DFT results

tetragonal Gd2IrAu3Ga4 (P-4m2) by r2SCAN meta-GGA => density ρ 11.95 g/cm^3, cohesive energy per atom 4.35 eV atom⁻¹, DOS(EF) 0.45 per eV per atom
tetragonal LiMn2F6 (P42/mnm) by r2SCAN meta-GGA => density ρ 3.75 g/cm^3, decomposition energy (negative if stable) 3 meV/atom, cohesive energy per atom 4.43 eV atom⁻¹, DOS(EF) 0.19 per eV per atom
hexagonal InNbMo2S6 (P-62m) by r²SCAN+rVV10 => density ρ 4.57 g/cm^3, decomposition energy (negative if stable) 14 meV/atom, cohesive energy per atom 4.99 eV atom⁻¹
orthorhombic ZrNb3 (Cmmm) by r2SCAN meta-GGA => density ρ 8.01 g/cm^3, decomposition energy (negative if stable) 78 meV/atom, cohesive energy per atom 6.17 eV atom⁻¹, DOS(EF) 1.48 per eV per atom